Computed values

the AlxGa1−xAs (x = 0.4375)/MgS1−xSex (x = 0.4375) heterojunction (substrate: Ge(110)) was studied in HSE06 with spin–orbit coupling (remark: this method failed a lab check: barrier for electrons), where its electron barrier from the first layer into the second layer equals -0.0395 eV. Within HSE06 with spin–orbit coupling, the InxGa1−xSb (x = 0.875)/InxAl1−xSb (x = 0.8125) heterojunction (substrate: In0.8125Al0.1875Sb(001)) is found to have an electron barrier from the first layer into the second layer of 0.269 eV, a hole barrier from the first layer into the second layer of 0.100 eV, a calculated Eg(first layer) of 0.0545 eV and a calculated Eg(second layer) of 0.423 eV.